DFT results

## Sr3Al2Sn4 (space group C2/m), Ga substituting for Al, 1 in 6
MS2 results
remark: doubtful: it includes the strain energy of another functional's geometry
substitution energy: -0.12 eV

## HfSnPtS6 (space group P3m1), Pb substituting for Sn, 1 in 4
rVV10 results
substitution energy: 1.31 eV

## hexagonal SrPdTe (space group P-6m2), neutral Te vacancy (site 2 of 2), 36 atoms per supercell, pure elements as reference
r2SCAN+SOC results
remark: doubtful: it includes the strain energy of another functional's geometry
defect formation energy: 3.34 eV

## InGaPSb (space group Pmm2), neutral Sb-on-Ga antisite (next to 2 P and 2 Sb), 32-atom cell, from the pure elements
r2SCAN meta-GGA results
defect formation energy: 1.61 eV

## monoclinic Fe2AgS3 (space group P2_1/c)
r2SCAN meta-GGA results
density of states within about 0.4 eV of the Fermi level: 0.721 states/eV per atom
spin polarisation near the Fermi level: -6.19 %
largest spin moment on one atom: 2.388 μB

## rhombohedral SrLaAsSe (space group R3m), Bi on the Se site, substitution level 1/7
r2SCAN meta-GGA results
substitution energy: 3.52 eV

## Hg2Be3Se3Te2 (space group Cm)
rSCAN results
onset of strong absorption (10 per μm): 2.255 eV
reflectance at 589 nm: 29.94 %
refractive index at 589 nm: 3.387
extinction coefficient at 589 nm: 0.305
refractive index at 193 nm: 2.117
extinction coefficient at 193 nm: 2.329

## orthorhombic MgZr2N3 (space group Pnma), Cd on the Mg site, substitution level 1/8
r2SCAN-L results
remark: doubtful: it includes the strain energy of another functional's geometry
substitution energy: 3.25 eV

## monoclinic ordered Mg2Sn0.5Si0.5O4 (space group C2/m), neutral Sn on the Mg site (4-fold site), simulation box of 28 atoms
r2SCAN+rVV10 results
calculated widest gap near the Fermi level: 2.030 eV
calculated gap between filled and empty levels: 2.030 eV

## cubic MgRuRhSi (space group F-43m), Sn on the Si site, substitution level 1/8
DFT (PBEsol) results
substitution energy: 1.19 eV

## orthorhombic RuFeP2 (space group Pmc2_1)
DFT (PBEsol) results
bulk modulus: 235 GPa

## MgLaRh4 (space group F-43m), neutral Rh-on-La antisite, 24-atom cell, from the pure elements
MACE-MPA-0 (machine-learned potential) results
defect formation energy: 3.19 eV